Simulation summary

1. rhombohedral Ge2 Mo1 N4 (space group R3m, no. 160): r²SCAN cell volume per atom 12 Å^3/atom
2. BiNb2O7 (space group P63/mmc): r²SCAN+rVV10 cell volume per atom 14 Å^3/atom
3. Y5B2 (space group P21/c): r²SCAN cell volume per atom 25 Å^3/atom
4. Sc3O5 (space group C2/c): r²SCAN cell volume per atom 11 Å^3/atom
5. monoclinic C1 Fe2 Si1 Tb1 (space group C2/c, no. 15): r²SCAN cell volume per atom 14 Å^3/atom
6. Li5Nb2O8 (space group P1): r²SCAN cell volume per atom 10 Å^3/atom
7. monoclinic Hf1 N4 Zn4 (space group C2/m, no. 12), non-spin-polarized: r²SCAN cell volume per atom 12 Å^3/atom
8. triclinic Co2 Ge1 O6 Sr1 (space group P-1, no. 2): r²SCAN+U cell volume per atom 12 Å^3/atom